Computed values

At the r2SCAN level, Ti2VS4 (C2/m) shows a resistivity–mean free path product along the worst axis of 87.4 ×10⁻¹⁶ Ω m².
According to r2SCAN, Zr3O2 (R-3c) has a resistivity–mean free path product along the worst axis of 76.0 ×10⁻¹⁶ Ω m².
According to r2SCAN, Y2Zr (I4/mmm) has a resistivity–mean free path product along the worst axis of 28.8 ×10⁻¹⁶ Ω m².
According to r2SCAN, Ca6Pd2Au (Immm) has a resistivity–mean free path product along the worst axis of 29.0 ×10⁻¹⁶ Ω m².